LDA run on Mo1 Se4 W1, two-dimensional crystal, +4% biaxial strain in its plane finished: calculated smallest direct gap = 1.255 eV
PBE run on titanium monosilicide (TiSi) [No. 65] finished: lowest optical phonon at the zone centre (negative if imaginary) = 117.2 cm⁻¹